First-principles data

Formula; Space group; Method; Calculated band gap [eV]
YRuIn3; Pm-3m; r2SCAN; 0.00
orthorhombic Bi2 Cs2 Na1 Tl1; Ibam, orthorhombic; HSE06; 0.45
monoclinic Ba1 Br1 Fe1 O2; C2/m, monoclinic; HSE06; 3.51
monoclinic Ag3 F7 Hf1; Cm, monoclinic; GW (G0W0@r2SCAN); 4.44
monoclinic Ce2 K2 S6 U1; C2/m, monoclinic; HSE06; 2.85
orthorhombic C2 Pu1 W1; Pnma, orthorhombic; r2SCAN; 0.00
tetragonal Fe1 Ta4 Zn1; P4/mcc, tetragonal; r2SCAN; 0.00
Pb7Fe7F34; P-1; HSE06; 1.60
monoclinic Be1 Cl4 In1 Na1; P2_1/m, monoclinic; HSE06; 4.50
monoclinic Cl4 Cu1 Na2; C2/m, monoclinic; HSE06; 3.01
Y3Pt2Zn; P4/mmm; r2SCAN; 0.00
rhombohedral Ba1 F6 Hg1; R-3m, rhombohedral; r2SCAN; 1.16
monoclinic Bi1 Sb1 Sn4 Te2; P2/m, monoclinic; HSE06; 0.00
rhombohedral F6 Na1 Nb1; R-3, rhombohedral; r2SCAN; 6.22
Cs2SeI6; Fm-3m; HSE06; 1.37
Cs2Mn3CrF12; R-3m; HSE06; 0.00
Sc6IrGa5; Cmmm; r2SCAN; 0.00
orthorhombic Al5 Nb1 Ti6; Cmmm, orthorhombic; r2SCAN; 0.00
orthorhombic Br6 Na2 Pu1; Pnnm, orthorhombic; HSE06; 2.15
orthorhombic N4 Pu1 Sr3; Fmm2, orthorhombic; HSE06; 1.19
Zn4SeS3; R3m; HSE06; 2.73
Fe2OF3; Pmn21; HSE06; 1.60
CuScSnTe3; P21/m; HSE06; 0.91
triclinic C6H16Cl2P2Sn; P-1, triclinic; HSE06; 4.27